Simulation summary

According to r²SCAN, Ag$_3$AuZn$_4$ [I4/mmm] has an EFG tensor eigenvalue V$_{zz}$ for Au of 4.24 ×10²¹ V/m², an asymmetry parameter of the electric field gradient at Au of 0.00, an abs(C$_Q$) for Au of 56.1 MHz and a max. NQR freq. (Au) of 28.1 MHz. According to HSE, BaInTeO$_6$ [P312] has a maximum absolute local magnetic moment on O (atomic-sphere integration) of 0.29 μB. At the r²SCAN with HSE06 band edges level, a Cl$_\text{O}$ center in Ba$_3$Zr$_2$O$_7$ [I4/mmm] (Wyckoff 4e, fractional coordinates (0, 0, 0.31), defect formation energy minimized over allowed chemical potentials) (remark: further charges may be stable) shows a formation energy with the Fermi level at midgap of -0.34 eV. At the r²SCAN+rVV10 level, Rb$_2$HgNbBr$_6$ [R-3m] shows a Rb 4p electron count per atom (filled states) of 6.0, a barycentre of the filled part of the Rb 4p band referenced to the valence band edge E$_v$ of -11.30 eV, a Hg 5d electron count per atom (filled states) of 10, a barycentre of the filled part of the Hg 5d band referenced to the valence band edge E$_v$ of -5.19 eV, a Nb 4d electron count per atom (filled states) of 3.7 and a Br 4p electron count per atom (filled states) of 5.4.